Computed values

crystal, system, theory, remark, result
Ga–N bond cleavage in Ga(OH)₂(H₂O)-NHGa(OH)₂(H₂O) (a cluster model of GaN) by HF₂⁻ in aqueous solution, "3 further explicit waters, etchant at 1 mol/L, a path on which the metal first binds the new group", ωB97M-V/C-PCM//B3LYP-D4, "this method missed its lab check; includes the metal's uptake of water; the metal may hold too few waters; forms with a further bridge, which can be much lower, were left out", "G_rel of the 1st intermediate (intact bond, new metal-bound group other than H2O, T = 25 °C, referenced to separated reactants) -24.2 kJ/mol; ΔG(TS2) vs. separated reactants (Ga–F formation, 2 H transfers, 25 °C) -19.8 kJ/mol; G(TS3, Ga-N breaking) − ΣG(isolated reactants) at 25 °C 1.5 kJ/mol"
Si-C bond cleavage of the SiF₃-CH₂Cl cluster by F⁻ in aqueous solution (pristine or plasma-exposed low-k film model), "3 further explicit waters, etchant at 1 mol/L, associative path", PBE0-D3(BJ)/SMD//B3LYP-D4, this method missed its lab check, "free energy of intermediate 1 (adduct) at 25 °C with respect to the separated reactants -21.1 kJ/mol; ΔG of TS2 vs. separated reactants (Si–O formation, 25 °C) 0.1 kJ/mol; free energy of intermediate 2 (an adduct) with respect to the isolated reactants at 25 °C -4.8 kJ/mol; TS3 ΔG relative to infinitely separated reactants, Si-C cleavage and H transfer, 25 °C 90.4 kJ/mol; relative free energy of the product complex (PC) at 25 °C, with the sum of the isolated reactants set to zero -120.5 kJ/mol"
wet chemical oxidation of the Si-Sn bond in SiGeSn (cluster model SiH₃-SnH₃) by HO₂⁻ in water, "3 further explicit waters, etchant at 1 mol/L, multistep oxidation", DLPNO-CCSD(T)/CBS//B3LYP-D4 plus ωB97M-V/SMD solvation, this method missed its lab check, "free energy of intermediate 1 (adduct) at 25 °C with respect to the separated reactants 20.4 kJ/mol; free energy of intermediate 2, with the bond cleaved and a new group on the centre, relative to the isolated reactants at 25 °C -5.6 kJ/mol; ΔG of TS3 relative to separated reactants (Sn–O formation, O–O scission, 25 °C) 20.3 kJ/mol"
wet-etch step in which OH⁻(aq) breaks the Si-Si bond of SiF₃-Si(SiH₃)₂GeH₃ (cluster model of SiGe), "3 further explicit waters, etchant at 1 mol/L, associative path", PBE0-D3(BJ)/SMD//B3LYP-D4, this method missed its lab check, "free energy of intermediate 1 (adduct) at 25 °C with respect to the separated reactants -63.4 kJ/mol; ΔG of TS2 vs. separated reactants (Si–O formation, 25 °C) -20.8 kJ/mol; free energy of intermediate 2 (an adduct) with respect to the isolated reactants at 25 °C -28.8 kJ/mol; ΔG_TS3 relative to the separated reactants, Si-Si cleavage, 25 °C -8.4 kJ/mol; relative Gibbs energy of IM3 at 25 °C (bond broken, new group bound to the center, separated reactants = 0) -41.8 kJ/mol; TS4 Gibbs energy ΔG referenced to the separate reactants at 25 °C (transfer of hydrogen) -34.2 kJ/mol"
the aqueous cleavage of the Si-Ge bond of SiF3-Ge(GeH3)3 (a cluster model of SiGe) by OH⁻, "3 further explicit waters, etchant at 1 mol/L, associative path", ωB97M-V/SMD//B3LYP-D4, this method missed its lab check, "free energy of intermediate 1 (adduct) at 25 °C with respect to the separated reactants -67.3 kJ/mol; ΔG of TS2 vs. separated reactants (Si–Ge cleavage, 25 °C) -46.2 kJ/mol; free energy of intermediate 2, with the bond cleaved and a new group on the centre, relative to the isolated reactants at 25 °C -49.8 kJ/mol; ΔG‡ for Si-O bond formation via TS3 measured from the separated reactants at 25 °C -47.5 kJ/mol; relative Gibbs energy of IM3 at 25 °C (bond broken, new group bound to the center, separated reactants = 0) -60.1 kJ/mol; TS4 Gibbs energy ΔG referenced to the separate reactants at 25 °C (transfer of hydrogen) -49.0 kJ/mol"
H₃O⁺-assisted hydrolysis of Si(OH)₂F–OSi(OH)₃ (a cluster mimicking SiO₂) at the Si–O bond in water, "4 further explicit waters, etchant at 1 mol/L, associative path", PBE0-D3(BJ)/SMD//B3LYP-D4, "this method missed its lab check; a structure keeps a stray imaginary mode; probably too high, as the hydronium must stay beside the bond", free energy of intermediate 1 (adduct) at 25 °C with respect to the separated reactants 41.9 kJ/mol
H₃PO₄-mediated Si–O bond scission in the SiO₂ model cluster Si(OH)F₂-OSiH₃ in water, "3 further explicit waters, etchant at 1 mol/L, associative path", DLPNO-CCSD(T)/CBS//B3LYP-D4 plus ωB97M-V/SMD solvation, this method missed its lab check, "free energy of intermediate 1 (adduct) at 25 °C with respect to the separated reactants 31.4 kJ/mol; relative free energy of the product complex (PC) at 25 °C, with the sum of the isolated reactants set to zero 34.7 kJ/mol"
the aqueous cleavage of the Ga-O bond of [Ga(OH)3-OSi(OH)3]⁻ (a cluster model of a silicate of Ga) by H3PO4, "3 further explicit waters, etchant at 1 mol/L, a path on which the metal first binds the new group", r2SCAN-D4/SMD//B3LYP-D4, "this method missed its lab check; includes the metal's uptake of water; the metal may hold too few waters; forms with a further bridge, which can be much lower, were left out", "G_rel of the 1st intermediate (intact bond, new metal-bound group other than H2O, T = 25 °C, referenced to separated reactants) -55.2 kJ/mol; relative free energy of the product complex (PC) at 25 °C, with the sum of the isolated reactants set to zero -42.0 kJ/mol"